[GGA-PBEsol] trigonal Cu₂InAlO₄ [P3̄m1, trigonal]: shear modulus (Hill average) = 47.94 GPa, Young's modulus (Hill average) = 130.1 GPa, elastic constant C11 = 199.1 GPa, elastic constant C12 = 85.62 GPa, elastic constant C13 = 111.3 GPa
[GGA-PBE] tetragonal Zr₂HfSiO₈ [I4̄, tetragonal]: volume = 11 Å³ per atom